First-principles data

- LiO8 in P-1, Ca substituting for Li, 1 in 4: TM (remark: doubtful: a missing or small moment may come from starting with too little spin, or none) DOS within ~0.4 eV of EF 0.356 states/eV per atom
- Ge1 Se4 Zn2 in I-42d: HSE06 theoretical band-gap energy 1.53 eV